First-principles data

crystal	case	functional	remark	quadrupole coupling C_Q of ¹⁷O [MHz]
melt-quenched amorphous InGaZnO4 (quench rate 3 K/ps)	O atom (bonded to 1 In, 1 Ga and 2 Zn; 3.75 Å from the defect) at an O vacancy (charge +2; the missing O was bonded to 3 Ga; nearest metals Ga at 1.7 Å, Ga at 2.1 Å, Ga at 2.7 Å, Ga at 2.7 Å and In at 3.3 Å)	LAK on r2SCAN geometries	such values missed their lab check; a learned potential made the glass; includes a lasting rearrangement of the glass	-3.16